DFT results

Au7Pd (Fm-3m), Ag dopant on an Au site (next to 12 Au), with 3.57% silver
functional: HSE06
remark: doubtful: the k-mesh, or the interpolation on it, may be too coarse
density of states within about 0.4 eV of the Fermi level: 0.220 states/eV per atom

AuC2Hf4S (P-6m2)
functional: r2SCAN+SOC
density of states within about 0.4 eV of the Fermi level: 0.409 states/eV per atom

ZrIrCuAl (F-43m)
functional: r²SCAN
density of states within about 0.4 eV of the Fermi level: 0.585 states/eV per atom

AuMn2S4 (Fd-3m), Bi dopant on an Au site, 1/4 substitution
functional: MS-B86bl
density of states within about 0.4 eV of the Fermi level: 0.450 states/eV per atom
spin polarisation near the Fermi level: -80.70 %
net spin moment of the cell: 18 μB
largest spin moment on one atom: 2.330 μB

Hf3Ru4Ge (Pmmm), Si substituting for Ge, 1 in 4
functional: HSE06
density of states within about 0.4 eV of the Fermi level: 0.092 states/eV per atom

Co4Ni3Pt (Pmma), neutral Co-site vacancy (site 2 of 2), 32 atoms/cell
functional: r2SCAN+rVV10
density of states within about 0.4 eV of the Fermi level: 0.817 states/eV per atom
spin polarisation near the Fermi level: -66.63 %
net spin moment of the cell: 39.37 μB
largest spin moment on one atom: 2.114 μB

Mg4Ag3Ga (P4/mmm)
functional: HSE06
density of states within about 0.4 eV of the Fermi level: 0.265 states/eV per atom

CaNbIr2Al (F222)
functional: r2SCAN-L
density of states within about 0.4 eV of the Fermi level: 0.728 states/eV per atom